Crystal, Symmetry, System, Theory, Remark, Formation energy [eV]
rhombohedral YScN₂, R3m, "neutral nitrogen interstitial (Nᵢ), 48 atoms per supercell, pure elements as reference", PBEsol, doubtful: it relaxed to a cell whose proportions differ from the given one's by over 8%, 2.40